HgZnTe2 (R3m), +3.6% biaxial strain in the (11-20) plane by PBE -> a-axis length 4.632 Å, lattice parameter c 23.08 Å, volumetric mass density 6.249 g/cm³, mean nearest-neighbour distance 2.773 Å, minimum first-shell coordination distance d$_{min}$ of Hg 2.875 Å, maximum first-shell Hg–neighbour separation r$_{max}$ 2.920 Å